Al5As3Sb2 (#44)
functional: HSE06
formation energy: -0.47 eV per atom

HfZrTi6N8 (Fmmm)
functional: r2SCAN
density of states within about 0.4 eV of the Fermi energy: 0.395 states/eV per atom
energy of mixing ΔE_mix (reference states: HfTi3N4 and ZrTi3N4, both in space group Pmmm): -0.143 meV atom⁻¹

YAgS2 (C2/m), (001) surface, 12.2 Å film
functional: TASK
computed VBM–CBM gap: 1.85 eV

zirconium titanium oxide (ZrTiO4) (#109), (110) surface, 9.4-Å-thick slab
functional: MACE-MPA-0 (machine-learned potential)
surface formation energy: 0.70 J/m²